Simulation summary

PET-MAD-S 1.6 (machine-learned potential) gives rhombohedral strontium thorium iodide (SrThI6) (R-3) (remark: without LO-TO splitting) a highest-frequency Γ mode without LO–TO splitting of 138 cm^-1.

HSE06 predicts that trigonal lanthanum aluminum silicide (LaAl2Si2) (P-3m1) (biaxially strained by +3% in the (0001) plane) (remark: without LO-TO splitting) has a highest-frequency Γ mode without LO–TO splitting of 349 cm^-1.